HSE06 hybrid DFT gives Mn on Hf's site in monoclinic HfO2 [P21/c] (charge -1, spin 2, about C1 symmetry) a sum of Hf atomic spin populations of 0.03 electrons, a sum of Mn atomic spin populations of 3.85 electrons and a sum of O atomic spin populations of 0.12 electrons.